Computed values

Formula; Space group; Theory; Remark; Computed band gap [eV]
CaLaAsTe; P42/mmc; DFT-HSE06; -; 0.85
Ba8O23Pd8; P-1, No. 2; r2SCAN+U; -; 0.92
BiO9V3; P21, No. 4; DFT-HSE06; -; 3.84
GaMgO4Sc; P2/m, No. 10; DFT-HSE06; -; 4.95
Al5GaO9; P-3, No. 147; DFT-HSE06; -; 7.17
AgIn3As2S2; P-4m2; HSE06+D3; -; 0.79
B6HgMg3O13; Cmc21, No. 36; DFT-HSE06; -; 4.81
Zr6Pb3C4; R3m; DFT-r2SCAN; -; 0.00
InKTe2; I4/mcm, No. 140; DFT-HSE06; -; 1.81
AgCuZnSnO4; I-4; DFT-HSE06; -; 0.00
O7PbSm2Zr; P4122, No. 91; DFT-r2SCAN; 4f levels left out; 2.47
KSr2Te4Y; Cmmm, No. 65; r2SCANh; -; 2.38